formula	symmetry	case	expt.	theory	remark	E_vac − E_CBM [eV]
CoAlO3	R-3	(0001) surface, 4.3 Å film	-	GGA-PBEsol	-	2.99
InGaS2	P3m1, no. 156	two-dimensional structure, 3 layers	-	PBE+D3(BJ)	doubtful	4.40
LiGaCl4 (lithium tetrachlorogallate)	C2/m, no. 12	two-dimensional structure, 1 layer	-	DFT-LDA	-	4.86
HfZrS4	P21/m, no. 11	two-dimensional structure, 2 layers	-	PBE+D3(BJ)	-	5.31
B3PN2	-	two-dimensional structure	-	DFT-LDA	-	2.91
CuPt-ordered InGaSb2 (11-20) surface	-	9.1 Å film	-	r²SCAN	-	3.91
1T-hafnium disulfide	-	two-dimensional structure, 3 layers	-	HSE06@PBE	-	4.78
Si2N2O (disilicon dinitride oxide)	Cmc21, no. 36	(110) face, 14.1 Å film	-	PBE0@PBE	-	2.08
chalcopyrite copper aluminum ditelluride (110) surface	-	4.2 Å film	-	PBE+D4	-	3.66
GaAlP2 (11-20) surface	P3m1, no. 156	7.7 Å film	-	GGA-PBE	-	3.94
CsTlClI (110) surface	P4mm, no. 99	7.0 Å film	-	HSE06@PBE	-	1.50
InGaAl2N4 (100) surface	I-4, no. 82	4.6 Å film	-	HSE06@PBE	-	4.00
Ga4Te2SeS	Pm, no. 6	two-dimensional structure, 1 layer	-	GGA-PBE	doubtful	4.10
HfO2	-	(001) film, about 10 Å thick, with Se for the outermost O	-	r²SCAN	-	4.28
fergusonite YNbO4	C2/c	(110) surface, 9.6 Å film	-	GGA-PBE	-	1.94
zinc-blende SnGe (110) surface	-	4.3 Å film, hydrogen-capped	-	r²SCAN	-	3.22
BeZnO2 (110) surface	I-42d, no. 122	6.0 Å film	-	HSE06@PBE	-	3.21
InSb (indium antimonide)	-	(110) face, 9.3 Å film	electron affinity 4.59 eV (single crystal, (110) face, photoelectric threshold minus gap)	DFT-LDA	-	3.93
CuPt-ordered Ga2PAs (11-20) surface	-	5.9 Å film	-	HSE06@PBE	-	4.69
InGaAlAs3 (11-20) surface	P3m1, no. 156	6.2 Å film	-	GGA-PBEsol	-	4.83
HfSnS4	C2/m, no. 12	two-dimensional structure, 3 layers	-	PBE+D3(BJ)	-	6.23
α-cadmium sulphate (100) surface	-	13.0 Å film	-	r2SCANh+D4	-	3.97
stishovite (silica)	P42/mnm, no. 136	(110) face, 15.0 Å film	SiO2 (amorphous): electron affinity 0.9 eV (298 K)	PBE+D3	-	4.15
InAlSb2 (11-20) surface	R3m, no. 160	6.8 Å film	-	GGA-PBEsol	-	4.70
MgZn2Se3	Imm2	(010) surface, 12.2 Å film	-	r²SCAN	-	3.79
Zn5S4Se (010) surface	Cm, no. 8	7.7 Å film	-	GGA-PBEsol	-	3.62
SnGeTe2	Cm	(010) surface, 12.9 Å film	-	GGA-PBEsol	-	4.12
Zn2NCl (100) surface	Pna21, no. 33	9.1 Å film	-	GGA-PBEsol	-	3.92
BP (boron phosphide)	-	two-dimensional structure	-	GGA-PBEsol	-	4.30
Cs2KRbS6	Cm	(010) surface, 7.6 Å film	-	HSE06@PBE	-	2.28
In2GaP3 (100) surface	Imm2, no. 44	4.0 Å film	-	GGA-PBE	-	3.72
InGaN2 (010) surface	Cm, no. 8	10.1 Å film	-	DFT-LDA	-	5.03